Computed values

compound	case	theory	remark	Fermi contact term a_iso for ⁶⁷Zn [MHz]	⁶⁷Zn HFC tensor principal value of least magnitude [MHz]	zinc-67 principal hyperfine parameter A of intermediate magnitude [MHz]	⁶⁷Zn HFC tensor principal value of greatest magnitude [MHz]
amorphous multicomponent oxide with In, Ga and Zn cations in a mole ratio of 1:3:2	Zn atom (neighbours O at 1.93, 2.05 and 2.08 Å; nearest metal Zn at 2.82 Å; 2.65 Å from the defect) with the most spin in its sphere at an O vacancy holding one H (charge 0; as H on metal; the missing O was bonded to 2 Ga and 1 Zn; nearest metals Ga at 1.8 Å, Ga at 1.9 Å, Zn at 2.6 Å, Ga at 3.5 Å and Zn at 3.6 Å)	r²SCAN	not checked against measurements; a learned potential made the glass; the isotropic part lacks core polarization; this form is never the stable one in HSE06	430	419	421	449
amorphous multicomponent oxide with In, Ga and Zn cations in a mole ratio of 3:2:1	Zn atom (neighbours O at 1.95, 1.97, 1.98 and 2.03 Å; H at 1.67 Å; nearest metal In at 3.04 Å; 1.67 Å from the defect) at interstitial H (charge 0; as H on metal; nearest metals Zn at 1.7 Å, Zn at 2.3 Å, Ga at 2.9 Å, Ga at 3.2 Å and Ga at 3.3 Å)	HSE06 on r²SCAN geometries	a learned potential made the glass; the structure isn't a minimum in HSE06; the isotropic part lacks core polarization; this form is never the stable one in HSE06	-22.6	4.3	-25.8	-46.4
amorphous Ga-Zn oxide (Ga:Zn = 1:1)	Zn atom (neighbours O at 1.87, 1.89 and 2.02 Å; H at 1.90 Å; nearest metal Zn at 2.74 Å; 1.9 Å from the defect) at interstitial H (charge 0; as H on metal; nearest metals Zn at 1.8 Å, Zn at 1.9 Å, Zn at 2.2 Å, Zn at 2.6 Å and Zn at 2.8 Å)	LAK on r²SCAN geometries	a learned potential made the glass; the structure isn't a minimum in HSE06; the isotropic part lacks core polarization; this form is never the stable one in HSE06	-39.1	-29.2	-37.4	-50.5
InGaZnO₄ (amorphous, low density, 5.53 g/cm³)	Zn atom (neighbours O at 1.87, 1.95 and 2.00 Å; nearest metal In at 3.02 Å; 2.02 Å from the defect) at an O vacancy (charge +1; the missing O was bonded to 2 In, 1 Ga and 1 Zn; nearest metals Ga at 1.7 Å, Zn at 2.0 Å, In at 2.5 Å, In at 2.9 Å and Ga at 3.2 Å)	LAK on r²SCAN geometries	not checked against measurements; a learned potential made the glass; the isotropic part lacks core polarization; this form is never the stable one in HSE06	71.1	63.2	66.8	83.4
amorphous oxide of In and Zn in the atomic ratio 1:5	Zn atom (neighbours O at 1.90, 1.96 and 1.96 Å; nearest metal Zn at 2.69 Å; 2.03 Å from the defect) at an O vacancy (charge +1; the missing O was bonded to 4 Zn; nearest metals Zn at 1.8 Å, Zn at 1.9 Å, Zn at 2.0 Å, Zn at 2.5 Å and Zn at 3.2 Å)	HSE06 on r²SCAN geometries	not checked against measurements; a learned potential made the glass; the isotropic part lacks core polarization; this form is never the stable one in HSE06	102	94.0	97.0	115
amorphous multicomponent oxide with In, Ga and Zn cations in a mole ratio of 1:4:1	Zn atom (neighbours O at 1.86, 1.93 and 2.20 Å; nearest metal Ga at 2.62 Å; 1.65 Å from the defect) with the most spin in its sphere at an O vacancy (charge +1; the missing O was bonded to 1 Ga and 2 Zn; nearest metals Zn at 1.6 Å, Ga at 2.0 Å, Zn at 2.2 Å, Ga at 3.2 Å and In at 3.6 Å)	LAK on r²SCAN geometries	not checked against measurements; a learned potential made the glass; the isotropic part lacks core polarization; this form is never the stable one in HSE06	341	326	331	366
amorphous oxide of In and Zn in the atomic ratio 1:2	Zn atom (neighbours O at 1.86 and 1.89 Å; nearest metal Zn at 2.65 Å; 2.22 Å from the defect) with the most spin in its sphere at an O vacancy holding one H (charge 0; as H on metal; the missing O was bonded to 1 In and 3 Zn; nearest metals Zn at 2.0 Å, Zn at 2.2 Å, Zn at 2.3 Å, In at 2.4 Å and Zn at 2.7 Å)	r²SCAN	not checked against measurements; a learned potential made the glass; it may ionize in a larger cell; the isotropic part lacks core polarization; this form is never the stable one in HSE06	284	270	279	303
amorphous oxide of In and Zn in the atomic ratio 1:3	Zn atom (neighbours O at 1.90, 2.06, 2.09 and 2.10 Å; H at 1.72 Å; nearest metal Zn at 2.86 Å; 1.72 Å from the defect) at interstitial H (charge 0; as H on metal; nearest metals Zn at 1.7 Å, Zn at 2.0 Å, Zn at 2.0 Å, Zn at 2.7 Å and Zn at 3.1 Å)	r²SCAN	a learned potential made the glass; the structure isn't a minimum in HSE06; the isotropic part lacks core polarization; this form is never the stable one in HSE06	33.3	19.8	30.6	49.5
amorphous multicomponent oxide with In, Ga and Zn cations in a mole ratio of 1:1:2	Zn atom (neighbours O at 1.82, 1.91 and 2.13 Å; nearest metal Ga at 2.73 Å; 1.85 Å from the defect) at an O vacancy (charge +1; the missing O was bonded to 1 In and 3 Zn; nearest metals Zn at 1.9 Å, In at 1.9 Å, Zn at 2.3 Å, Zn at 2.5 Å and Zn at 3.5 Å)	HSE06 on r²SCAN geometries	not checked against measurements; a learned potential made the glass; the isotropic part lacks core polarization; this form is never the stable one in HSE06	71.1	59.0	66.3	87.9
amorphous oxide of Ga and Zn in the atomic ratio 2:1	Zn atom (neighbours O at 1.94, 1.99, 2.02 and 2.02 Å; nearest metal Zn at 2.89 Å; 4.64 Å from the defect) at an O vacancy (charge +1; the missing O was bonded to 2 Ga and 1 Zn; nearest metals Ga at 1.5 Å, Zn at 2.3 Å, Ga at 2.4 Å, Ga at 3.0 Å and Ga at 3.1 Å)	LAK on r²SCAN geometries	not checked against measurements; a learned potential made the glass; the isotropic part lacks core polarization; this form is never the stable one in HSE06	11.2	10.4	11.0	12.3
amorphous oxide of Ga and Zn in the atomic ratio 1:2	Zn atom (neighbours O at 1.95, 1.98, 2.01 and 2.06 Å; H at 1.81 Å; nearest metal Ga at 2.89 Å; 1.81 Å from the defect) at interstitial H (charge 0; as H on metal; nearest metals Zn at 1.8 Å, Zn at 2.3 Å, Zn at 2.4 Å, Ga at 2.7 Å and Ga at 2.8 Å)	HSE06 on r²SCAN geometries	a learned potential made the glass; the structure isn't a minimum in HSE06; the isotropic part lacks core polarization; this form is never the stable one in HSE06	-24.5	-12.2	-27.0	-34.4
amorphous In-Ga-Zn oxide (In:Ga:Zn = 1:1:4)	Zn atom (neighbours O at 1.94, 1.98 and 2.00 Å; nearest metal Ga at 2.80 Å; 1.84 Å from the defect) at an O vacancy (charge +1; the missing O was bonded to 1 Ga and 2 Zn; nearest metals Zn at 1.8 Å, Ga at 1.9 Å, Zn at 2.3 Å, Zn at 3.5 Å and Zn at 3.6 Å)	LAK on r²SCAN geometries	not checked against measurements; a learned potential made the glass; the isotropic part lacks core polarization; this form is never the stable one in HSE06	168	159	159	186